- TiWO4 (space group C2/m, monoclinic): r2SCAN+rVV10 calculated VBM–CBM gap 0.0 eV
- ordered Sc2Te0.5Se0.5 (space group P2_1/m, monoclinic), substitutional Bi on the Sc site (11-fold site), site fraction 1/16: BEEF-vdW DOS near E_F (about ±0.4 eV) 0.948 states/eV per atom
- Co6Ga5Ge (space group Cmmm, orthorhombic), (0 1 0) surface, 6.0 Å thick: GGA-PBEsol DOS near E_F (about ±0.2 eV) 0.876 states/eV per atom, maximum site-projected spin moment 0.000 μ_B, spin polarization near E_F -5.59 %
- ZnCd3SSe2Te (space group Amm2, orthorhombic): r2SCAN meta-GGA isotropic aggregate V_S 1.788 km/s, Debye temperature from elastic constants 197.7 K